DFT (LDA) gives PdK2ClBr3 (space group Amm2, no. 38) a calculated band gap Eg of 1.02 eV.